Computed values

HSE06 run on baddeleyite-type hafnium dioxide, nearest-neighbor C_O–S_O pair, charge -1, spin 1/2, on the O site with 4 Hf at a mean 2.20 Å and the O site with 3 Hf at a mean 2.08 Å, about C1 symmetry, nucleus: S with 4 Hf at 2.37 to 3.02 Å, 1 C at 2.39 Å and 1 O at 2.70 Å, part of the defect, 2.39 Å from the atom with the most spin (remark: this charge is never the stable one; the sign means little, as η is near 1) finished: CQ(³³S) = 12.1 MHz, asymmetry parameter of the electric-field-gradient (EFG) tensor = 0.98
DD-PBE0 on HSE06 geometries run on diamond cubic elemental silicon in Fd-3m, nearest-neighbor Pt_Si–S_Si pair, charge 0, spin 1, about C3v symmetry, nucleus: S with 3 Si at 2.32 Å and 1 Pt at 2.42 Å, part of the defect, 2.42 Å from the atom with the most spin (remark: the ground state is unsure; sensitive to the k-mesh) finished: CQ(³³S) = 16.1 MHz, net spin within the atom's Voronoi cell = 0.048 electrons